Ti3SiC2/Si(001) Schottky contact / r2SCAN meta-GGA / interfacial energy per unit area (γ_int): 1.28 J m-2
NiGa/InP(001) Schottky contact / r2SCAN meta-GGA / interfacial energy per unit area (γ_int): 0.796 J m-2
Tl/Si(001) Schottky contact / r2SCAN meta-GGA / interfacial energy per unit area (γ_int): 0.921 J m-2
Er3Si5/GaSb(110) Schottky contact / r2SCAN meta-GGA / interfacial energy per unit area (γ_int): -0.356 J m-2
K/CdSe(0001) Schottky contact / r2SCAN meta-GGA / interfacial energy per unit area (γ_int): -1.90 J m-2
Cu–Os bimetal interface / r2SCAN meta-GGA / specific interface energy σ_int: 1.27 J m-2 / ideal work of separation: 3.51 J m-2
CaSi/AlGaAs2(001) Schottky contact / r2SCAN meta-GGA / interfacial energy per unit area (γ_int): -0.448 J m-2
Gd3Si5/Si(001) Schottky contact / r2SCAN meta-GGA / interfacial energy per unit area (γ_int): 1.15 J m-2
Ru2Si/InAlAs2(110) Schottky contact / r2SCAN meta-GGA / interfacial energy per unit area (γ_int): 1.16 J m-2
IrO2 on ZnTe(110) / r2SCAN meta-GGA / interfacial energy per unit area (γ_int): -0.930 J m-2
LuSi/SiGe(110) Schottky contact / r2SCAN meta-GGA / interfacial energy per unit area (γ_int): 0.882 J m-2
PdSi/Ge(001) Schottky contact / r2SCAN meta-GGA / interfacial energy per unit area (γ_int): 0.661 J m-2